DFT results

| Compound | Symmetry | Functional | Result |
|---|---|---|---|
| Cs6MoP4 | P63mc | r2SCAN+rVV10 shifted to the HSE06 gap | n<sub>⊥c</sub> (λ = 589 nm) 2.99; refractive index along the c axis at 589 nm 3.18 |
| C<sub>8</sub>H<sub>12</sub>Cu<sub>2</sub>O<sub>8</sub>P<sub>2</sub> | P2<sub>1</sub>/c | r2SCAN+rVV10 shifted to the HSE06 gap | refractive index (589 nm, 31° from c) 1.68; real part of the refractive index for E ∥ b at 589 nm 1.82; n (λ = 589 nm, E at 28° to a) 1.86 |
| C2H6O6Sr | P212121 | r2SCAN+rVV10 shifted to the HSE06 gap | refractive index along the a axis at 589 nm 1.51; real part of the refractive index for E ∥ b at 589 nm 1.58; refractive index along the c axis at 589 nm 1.56 |
| Ba1 Co1 Er2 O5 | Immm | r2SCAN+U shifted to the HSE06 gap | refractive index along the a axis at 589 nm 2.08; real part of the refractive index for E ∥ b at 589 nm 2.05; refractive index along the c axis at 589 nm 2.07 |
| Br6 K1 Na2 Tl3 | C2/m | r2SCAN+rVV10 shifted to the HSE06 gap | n (λ = 589 nm, E at 50° to a) 1.99; real part of the refractive index for E ∥ b at 589 nm 1.99; refractive index (589 nm, 34° from c) 2.05 |
| Ag1 Ce3 Ge1 S7 | P6<sub>3</sub> | r2SCAN shifted to the HSE06 gap | n<sub>⊥c</sub> (λ = 589 nm) 2.49; refractive index along the c axis at 589 nm 2.48 |
| Bi2 Li3 Pu1 Se6 | C2/m | r2SCAN shifted to the HSE06 gap | refractive index n for 589 nm light polarised almost normal to the a–b plane 2.97; n (λ = 589 nm, E at 10° to a) 3.09; n (λ = 589 nm, E at 10° to b) 3.10 |
| Ag1 Br5 Cs1 La1 | C2/c | r2SCAN+rVV10 shifted to the HSE06 gap | refractive index (589 nm, 35° from c) 1.83; n (λ = 589 nm, E at 53° to a) 1.86; real part of the refractive index for E ∥ b at 589 nm 1.87 |